Simulation summary

Task: estimate the r2SCAN+rVV10 result for GdYI6 (R3).
Answer: largest atomic moment 7.01 μB, magnetisation 0.24 T and lead of parallel spins over the best other order 0.0 meV per magnetic atom

Task: estimate the DFT-r2SCAN result for Fe7O10 (C2/m).
Answer: largest atomic moment 3.74 μB, magnetisation 0.00 T, size of the spin polarisation at Fermi level 0.0 % and lead of parallel spins over the best other order -244 meV per magnetic atom